Simulation summary

NbAlBa2O6 [Fm-3m], temperature: 300, grain: 20, mass of: Ba, mass: 87.6 by Boltzmann equation in r²SCAN, with Ba's mass set to 87.6 => mean LTC at room temperature and 20 nm grain size from BTE calculations with the r2SCAN meta-GGA after changing one element's atomic mass 4.13 W m-1 K-1